Computed values

Calculations on LaHCl2 [P63/mmc] with hybrid DFT (HSE06) yield a calculated smallest direct gap of 5.69 eV.

With DFT (r2SCAN), we obtain for a (001) slab of AuSi [Cmcm] an E_surf of 0.9 J/m2.

Calculations on pilsenite (Bi4Te3) with r2SCAN+rVV10 yield an incompressibility of 36 GPa.

Calculations on Al5Co2Th [Immm] with DFT (r2SCAN) yield a ΔHf of -0.5 eV atom⁻¹.

With DFT (r2SCAN), we obtain for AlTa4C3 MAX phase a D_calc of 12.80 g/cm³, an energy relative to competing phases of 4 meV/atom, a cohesive energy of the solid of 7.90 eV atom⁻¹ and a DOS(EF) of 0.35 per eV per atom. When AlTa4C3 (P63/mmc) is measured, the density is 13.2 g/cm³ (β (413 MAX phase), theoretical density from lattice parameters).

Calculations on NiBiO4 [I41md] with r2SCAN+U yield a net magnetization of 0.2 μ_B/atom.

Calculations on Sc5GeSe5 [C2/m] with DFT (r2SCAN) yield a shear modulus of elasticity of 50 GPa and a modulus of elasticity of 122 GPa.

With DFT (LDA), we obtain for a (011) slab of orthorhombic iridium monosilicide an E_surf of 1.9 J/m2.

With DFT (r2SCAN), we obtain for Y6AgS4 [Cmcm] a V/N of 23 A^3/atom.

With r2SCAN+rVV10, we obtain for InAs2Te [P4/mmm] a D_calc of 6.66 g/cm³, an energy relative to competing phases of 238 meV/atom, a cohesive energy of the solid of 2.81 eV atom⁻¹ and a DOS(EF) of 0.40 per eV per atom.

Calculations on a (102) slab of BeZn3Te4 [I-42m] with the study of adsorption in HSE06+D4 (starting from r2SCAN+rVV10's structures) yield an E_ads(O) from HSE06+D4 of 0.82 eV, an E_ads(S) from HSE06+D4 of 0.27 eV and a HSE06+D4 adsorption energy difference (O minus S) of 0.551 eV.

Calculations on a copper-for-zinc substitution (Cu(Zn)) in ordered ZnTe0.5Se0.5 [P-4m2] with the study of a defect (r2SCAN+rVV10, against HSE06's band edges, with one trapped carrier's self-interaction removed) yield a defect formation enthalpy at mid-gap EF under the growth conditions most favourable to the defect of 0.15 eV.